- Ta(C2H4)I4(ads) → TaI4(ads) + C2H4(ads) on Al3Ta(110) with Al termination: optB88-vdW//rev-vdW-DF2 (remark: this method puts whole depositions too far uphill) ΔE_rxn (species adsorbed separately) -0.82 eV
- carbon-doped oxide (SiCOH) with one CH3 for every three Si (amorphous Si30C10O55H30 model), reaction Si-CH3 + H2O → Si-OH + CH4 of one molecule with one Si-CH3 bond, one site picked for a low-lying TS, d(Si–C) = 1.83 Å, attacked Si bound to 3 O + 1 C, leaving C to 3 H + 1 Si, ∠Si–C–X = 109°, 111°, 113°: r²SCAN+rVV10 (remark: this method missed its lab check on reaction energies; the glass is a bond-switching model) ΔE_rxn (vs. free molecule + empty glass, by-product removed to the gas phase, negative = favourable) -1.25 eV
- AlI* + H* → Al* + HI* on the Mo(321) surface: rev-vdW-DF2 (remark: this method puts whole depositions too far uphill) ΔE_rxn (species adsorbed separately) 2.10 eV
- CHCHCHCCHCH(ads) → CHCHCCH(ads) + C2H2(ads) on Ru(10-11): optB88-vdW//rev-vdW-DF2 (remark: not checked against measurements) ΔE_rxn (species adsorbed separately) -0.22 eV
- the reaction CH3* + O* → CH2* + OH* on Co(0001): optB88-vdW//rev-vdW-DF2 (remark: not checked against measurements) ΔE_rxn (species adsorbed separately) 0.43 eV
- otherwise clean Si0.5Ge0.5(001)(2×1) of an unrelaxed epilayer lattice-locked to silicon, −2.0% biaxial strain, reaction Cl* + H* → HCl(g) (recombinative desorption) at the two atoms of one dimer (Si-Cl and Ge-H), periodic surface cell, 2.36 nm²: r²SCAN+rVV10 (remark: not checked against measurements; one random arrangement of the alloy) ΔE to the non-interacting products (reaction energy) 2.50 eV, reaction energy to the adsorbed products, before desorption 2.36 eV, desorption energy of the gaseous product 0.14 eV
- the reaction Ru(Me-amd)(CO)2* → Ru(Me-amd)(CO)* + CO* on Ru/Si-terminated CsCl-type RuSi(110), Me-amd: N,N'-dimethylacetamidinate: optB88-vdW//rev-vdW-DF2 (remark: this method puts whole depositions too far uphill) ΔE_rxn (species adsorbed separately) -0.08 eV
- SiH3* -> SiH2* + H* on IrSi(011) with Si termination, in the b < a < c setting: optB88-vdW//rev-vdW-DF2 (remark: not checked against measurements) ΔE_rxn (species adsorbed separately) -0.23 eV
- loss of one H atom from adsorbed N2H4 to the Ir(111) surface, leaving NH2NH* and H*: RPBE//rev-vdW-DF2 (remark: not checked against measurements) ΔE_rxn (species adsorbed separately) -0.24 eV
- amorphous TiO2 with 4.1 OH per nm², reaction [C2H3O2]* + Hf(NMe2)4 → NMe2* + [C2H3O2]Hf(NMe2)3* (Hf(NMe2)4 = tetrakis(dimethylamido)hafnium) at a full inhibitor layer of acetic acid (bound by AcOH + OH* → C2H3O2* + H2O; 4.1 per nm²), less one molecule per cell,, 1.46 nm² cell: HSE06-D3(BJ)//r²SCAN+rVV10 (remark: not checked against measurements; one patch of a glass that a learned potential made; other bonds change too) reaction energy from the separated reactants to the adsorbed products -1.36 eV
- the reaction CH3C(O)CHC(O)CH2O* → CH3C(O)CHC(CH2)O* + O* on Cu(111): optB88-vdW//rev-vdW-DF2 (remark: not checked against measurements) ΔE_rxn (species adsorbed separately) 0.17 eV
- the reaction O2* → 2 O* on Al/Sc-terminated Al3Sc(111): RPBE//rev-vdW-DF2 (remark: not checked against measurements) ΔE_rxn (species adsorbed separately) -5.34 eV